Calculated properties

BeHgZnSe3 in Imm2, #44 was studied in PET-OMAD-S (machine-learned potential), where its B_0 equals 62 GPa. Within HISS, Cd3ZnS4 in Amm2, #38 is found to have a calculated electronic band gap of 2.73 eV. W3SnSe4Te4 in Pmm2, #25 was studied in rVV10, where its frequency of the lowest Γ-point optical mode (negative values denote imaginary frequencies) equals 18.85 1/cm. PuCl3 in P63/m (+3% biaxial strain in the (0001) plane) was studied in HSE06 (remark: doubtful), where its density of states N(E) averaged over approximately E_F ± 0.2 eV equals 0.703 states/eV per atom and its spin polarisation in the vicinity of the Fermi level equals 100 %. Within PBEsol, HfV3C4 in Pmm2, #25 is found to have a frequency of the lowest Γ-point optical mode (negative values denote imaginary frequencies) of 98.29 1/cm. Within r2SCAN, BaSrH3Br in C2/m is found to have a total (electronic + ionic) dielectric constant of 11.3. CrCu3Te4 in P-43m, #215 was studied in PBEsol, where its Debye temperature Θ_D from the average sound velocity equals 179.1 K. Pb4MgS5 in R-3m, #166 (constrained to the Pb4CdS5 lattice) was studied in PET-MAD-S 1.6 (machine-learned potential) (remark: without LO-TO splitting), where its maximum zone-center phonon frequency (no LO-TO splitting) equals 296 1/cm. Within PBEsol, Al7P2As4Sb in R3m, #160 (remark: doubtful: the gap is so narrow that the bands may be inverted) is found to have a hole effective mass (harmonic mean over directions) of 0.288 m_0. Within r2SCAN, RbLi2BiBr5Cl in P1, #1 (remark: doubtful) is found to have a hole effective mass (harmonic mean over directions) of 2.244 m_0. Within HSE06, SrRu3Ga2 in P6/mmm, #191 is found to have a calculated electronic band gap of 0.00 eV. Within r2SCAN, PtCo2Cu3 in P-6m2 is found to have a density of states N(E) averaged over approximately E_F ± 0.2 eV of 0.443 states/eV per atom, a spin polarisation in the vicinity of the Fermi level of -31.96 % and a maximum spin magnetic moment on a single atom of 1.992 μ_B. ScInSb2Te6 in R3m, #160 (constrained to the ScBiSb2Te6 lattice) was studied in r²SCAN+rVV10 (remark: without LO-TO splitting), where its maximum zone-center phonon frequency (no LO-TO splitting) equals 229 1/cm. Within PET-OMat-S (machine-learned potential), KNaLiAs in R3m, #160 (remark: without LO-TO splitting) is found to have a maximum zone-center phonon frequency (no LO-TO splitting) of 305 1/cm. D022 NbPd3 in I4/mmm was studied in PBEsol+DMFT, where its calculated electronic band gap equals 0.00 eV. Within PBEsol, Ba2V3O9 in P21, #4 (uniaxial strain ε = +0.75% along [001]) is found to have a maximum spin magnetic moment on a single atom of 0.714 μ_B, a strain energy of 0.225 meV/atom and a uniaxial stress σ (positive in tension) of 0.662 GPa. Ga3Al2P3Sb2 in Imm2 was studied in r²SCAN+D3(BJ), where its frequency of the lowest Γ-point optical mode (negative values denote imaginary frequencies) equals 54.07 1/cm. chalcopyrite CuAlSe2 in I-42d, #122 was studied in r2SCAN, where its Voigt–Reuss–Hill shear modulus equals 31.48 GPa, its Hill Young's modulus E_H equals 82.40 GPa, its second-order elastic constant C11 equals 97.24 GPa, its second-order elastic constant C12 equals 56.82 GPa, its second-order elastic constant C13 equals 59.50 GPa and its second-order elastic constant C33 equals 100.3 GPa. TaNbMn in Imma, #74 (constrained to the TaVMn lattice) was studied in WC, where its density of states N(E) averaged over approximately E_F ± 0.2 eV equals 1.101 states/eV per atom. TiCo2Si in Fm-3m, #225 was studied in PBEsol+SOC, where its density of states N(E) averaged over approximately E_F ± 0.2 eV equals 0.463 states/eV per atom, its maximum spin magnetic moment on a single atom equals 0.977 μ_B and its maximum absolute local orbital moment equals 0.026 μ_B. Al2B in P-3m1, #164 was studied in r2SCAN, where its phonon-limited basal-plane resistivity at 300 K equals 4.183 uOhm cm, its phonon-limited electrical resistivity ρ_c at 300 K equals 6.450 uOhm cm, its electron-phonon coupling constant λ equals 0.470 and its mean free path of electrons at 300 K equals 16.84 nm. GaAlSb2 in P3m1, #156 was studied in GLLB-SC, where its calculated electronic band gap equals 0.48 eV. Within r2SCAN, CaSn3Se4 in Pm-3m, #221 is found to have a mean atomic volume of 27.1 A^3/atom. BeCN2 in I-4m2, #119 was studied in HSE06, where its lattice parameter a equals 2.976 Å, its unit cell dimension c equals 8.545 Å, its crystal density equals 2.152 g/cm3, its average nearest-neighbour interatomic distance equals 1.351 Å, its shortest Be–neighbor distance in the first coordination shell equals 1.748 Å and its maximum distance from Be to its first-shell neighbors equals 1.748 Å.